According to r²SCAN+rVV10, interstitial Cr in monoclinic As2Se3 [P21/c] has a Bader charge on Cr for defect charge state q = +3 of 1.25 e, a Bader charge on Cr for defect charge state q = +2 of 1.13 e, a Bader charge on Cr for defect charge state q = -1 of 1.06 e, a Bader charge on Cr for defect charge state q = -2 of 1.07 e and a Bader charge on Cr for defect charge state q = -3 of 1.09 e.